First-principles data

SrCuSb (space group P6_3/mmc), antimony interstitial (Sb_i)
functional: r2SCAN+rVV10 with HSE06 band edges
remark: further charges may be stable
(0/−) thermodynamic transition level above the valence band edge: 0.01 eV
(0/−) thermodynamic transition level below the conduction band edge: 0.40 eV